First-principles data

Formula	Space group	Theory	Electron density-of-states effective mass (HSE06) [m_0]
Ca2Sb2O7	Fd-3m	HSE06 with spin-orbit coupling where it matters, at 300 K	0.30
RaGe2O5	Cmce	HSE06 with spin-orbit coupling where it matters, at 300 K	0.32
Ca5Si2N6	C2/m	HSE06 with spin-orbit coupling where it matters, at 300 K	1.69
Sr3Ga4O9	P-1	HSE06 with spin-orbit coupling where it matters, at 300 K	0.39